DFT results

With transition-state theory on HSE06-D3(BJ)//r²SCAN+rVV10, we obtain for the reaction RuCp2 → Ru(C5H5)* + C5H5* (RuCp2 = bis(cyclopentadienyl)ruthenium) on hydroxylated monoclinic HfO2(-111), with 2.3 terminal OH and 2.3 bridging OH per nm² (1.31 nm² cell, gas at 10 Pa) (remark: r2SCAN+rVV10 missed its lab check on sticking probabilities; the adsorbed and transition states count from slightly different forms of the surface; with estimated vibrations) a log10 of the rate constant from the adsorbed state in s⁻¹ at 250 °C of -6.7.